First-principles data

r2SCAN+rVV10 with HSE06 band edges predicts that CdI2 on MgPSe3 has a conduction band offset of CdI2 with respect to MgPSe3 of 0.00465 eV.

r2SCAN+rVV10 with HSE06 band edges gives WTeSe/InSe bilayer a conduction band offset of WTeSe with respect to InSe of 0.127 eV.

r2SCAN+rVV10 with HSE06 band edges gives Mo0.25W0.75Se2 on ZrSSe a conduction band offset of Mo0.25W0.75Se2 with respect to ZrSSe of 1.29 eV.

r2SCAN+rVV10 with HSE06 band edges predicts that MoSTe/BiITe bilayer has a conduction band offset of MoSTe with respect to BiITe of 1.30 eV.

r2SCAN+rVV10 with HSE06 band edges predicts that PtTeS/MoTeS bilayer has a conduction band offset of PtTeS with respect to MoTeS of -0.432 eV.

r2SCAN+rVV10 with HSE06 band edges gives MgBr2 on Mo0.25W0.75Se2 a conduction band offset of MgBr2 with respect to Mo0.25W0.75Se2 of 1.44 eV.

r2SCAN+rVV10 with HSE06 band edges predicts that HfNCl/GaS bilayer has a conduction band offset of HfNCl with respect to GaS of -0.597 eV.

r2SCAN+rVV10 with HSE06 band edges predicts that GaSe/HfNBr bilayer has a conduction band offset of GaSe with respect to HfNBr of 0.671 eV.

r2SCAN+rVV10 with HSE06 band edges gives HfSeS/HfS2 bilayer a conduction band offset of HfSeS with respect to HfS2 of 0.145 eV.

r2SCAN+rVV10 with HSE06 band edges gives MoTeSe/W0.75Mo0.25Te2 bilayer a conduction band offset of MoTeSe with respect to W0.75Mo0.25Te2 of -0.490 eV.

r2SCAN+rVV10 with HSE06 band edges gives Mo0.75W0.25S2 on HfS2 a conduction band offset of Mo0.75W0.25S2 with respect to HfS2 of 0.759 eV.

r2SCAN+rVV10 with HSE06 band edges gives YOI/WS2 bilayer a conduction band offset of YOI with respect to WS2 of 1.41 eV.

r2SCAN+rVV10 with HSE06 band edges predicts that W0.5Mo0.5S2/ZrS2 bilayer has a conduction band offset of W0.5Mo0.5S2 with respect to ZrS2 of 0.960 eV.

r2SCAN+rVV10 with HSE06 band edges predicts that ZrNI/InSe bilayer has a conduction band offset of ZrNI with respect to InSe of -0.177 eV.

r2SCAN+rVV10 with HSE06 band edges gives GeH on WSe2 a conduction band offset of GeH with respect to WSe2 of 0.356 eV.

r2SCAN+rVV10 with HSE06 band edges predicts that PbO/ZrS2 bilayer (remark: unreliable, as it has next to no gap) has a conduction band offset of PbO with respect to ZrS2 of 2.73 eV.

r2SCAN+rVV10 with HSE06 band edges predicts that In2Se3-tet/PtTe2 bilayer has a conduction band offset of In2Se3-tet with respect to PtTe2 of -0.0369 eV.

r2SCAN+rVV10 with HSE06 band edges gives PdSe2/SnS2 bilayer a conduction band offset of PdSe2 with respect to SnS2 of 1.16 eV.

r2SCAN+rVV10 with HSE06 band edges predicts that LaOCl/MoSTe bilayer has a conduction band offset of LaOCl with respect to MoSTe of 1.08 eV.

r2SCAN+rVV10 with HSE06 band edges predicts that SnS/SnSe2 bilayer (remark: unreliable, as it has next to no gap) has a conduction band offset of SnS with respect to SnSe2 of 1.51 eV.

r2SCAN+rVV10 with HSE06 band edges gives HfS2/ZrSe2 bilayer a conduction band offset of HfS2 with respect to ZrSe2 of 0.0590 eV.

r2SCAN+rVV10 with HSE06 band edges gives CdI2/Bi2Te3 bilayer a conduction band offset of CdI2 with respect to Bi2Te3 of 1.44 eV.

r2SCAN+rVV10 with HSE06 band edges predicts that MoSSe/HfSeS bilayer has a conduction band offset of MoSSe with respect to HfSeS of 1.06 eV.

r2SCAN+rVV10 with HSE06 band edges predicts that MoS2/GaSe bilayer has a conduction band offset of MoS2 with respect to GaSe of -0.788 eV.